{"formula": "cubic Ge", "sg": "#227", "case": "interstitial platinum at a coherent (111) twin boundary, charge state 0, relative to its most stable bulk site", "xc": "PBEsol on rescaled r2SCAN geometries (VASP)", "remark": "not checked against measurements", "site energy ΔE for 6-fold Ge coordination, 1.6 Å from the central plane of the planar defect [eV]": -0.141}
{"formula": "hexagonal SiC", "sg": "#186", "case": "substitutional In on the Si site at the (3,1) single Shockley stacking fault on the (0001) plane, 4H structure, stacking in Zhdanov notation toward the Si-polar face, net charge -1, ΔE = E(site) − E(bulk h site on the polar fault's lower-energy side)", "xc": "HSE06 on r2SCAN geometries (VASP)", "remark": "not checked against measurements; uncertain by about 0.005 eV from the potential step across the fault", "segregation energy E_seg (negative if favorable) in locally cubic stacking, 0.9 Å from the fault center on the anion-face side [eV]": 0.024, "site energy ΔE in a hexagonal (h) stacking environment, 1.6 Å from the centre of the planar defect towards the cation-terminated face [eV]": -0.072}